Simulation summary

Palladium substituting for antimony (PdSb) in rhombohedral antimony telluride (R-3m, no. 166) was studied in r2SCAN+rVV10, where its nearest-neighbour Pd–Te distance, charge state -1 equals 2.70 Å, its Pd off-site displacement, q = -1 equals 0.20 Å, its nearest-neighbour Pd–Te distance, charge state -3 equals 2.63 Å and its Pd off-site displacement, q = -3 equals 1.66 Å.